Calculated properties

compound & symmetry & experiment & method & result \\
\hline
orthorhombic germanium(II) selenide & - & density = 5.6 g/cm³ & vdW-DF3-opt2 & volumetric mass density 5.41 g/cm3; ΔE vs. competing phases 8 meV per atom \\
CrZr31O15N33 & P1, No. 1 & - & r2SCAN & volumetric mass density 5.73 g/cm3; ΔE vs. competing phases 33 meV per atom \\
PdBi2 & Pnnm, No. 58 & PdBi2 (α, C2/m): density = 11.65 g/cm³ (X-ray density) & r2SCAN & volumetric mass density 10.86 g/cm3; ΔE vs. competing phases 14 meV per atom; cohesive energy (E_coh) 3.09 eV/atom; electronic DOS g(EF) 0.42 per eV per atom \\
Ru2Nb3O10 & Pna21, No. 33 & - & r2SCAN & volumetric mass density 6.29 g/cm3; ΔE vs. competing phases 13 meV per atom; cohesive energy (E_coh) 6.33 eV/atom; electronic DOS g(EF) 0.17 per eV per atom \\
ScMnSi & P-62m, No. 189 & density = 4.44 g/cm³ (Fe2P type, X-ray density, X-ray diffraction) & r2SCAN & volumetric mass density 4.30 g/cm3; ΔE vs. competing phases 8 meV per atom; cohesive energy (E_coh) 4.65 eV/atom; electronic DOS g(EF) 0.56 per eV per atom \\
RbTaNb2O8 & C2/c, No. 15 & - & r²SCAN+rVV10 & volumetric mass density 5.72 g/cm3; ΔE vs. competing phases 38 meV per atom; cohesive energy (E_coh) 6.70 eV/atom \\
TlBa2TaNb2O10 & Cmcm, No. 63 & - & r2SCAN & volumetric mass density 6.77 g/cm3; ΔE vs. competing phases 12 meV per atom; cohesive energy (E_coh) 6.41 eV/atom \\
Zr2MoAl3 & Cmcm & - & r2SCAN & volumetric mass density 5.56 g/cm3; ΔE vs. competing phases 20 meV per atom; cohesive energy (E_coh) 5.11 eV/atom; electronic DOS g(EF) 0.62 per eV per atom \\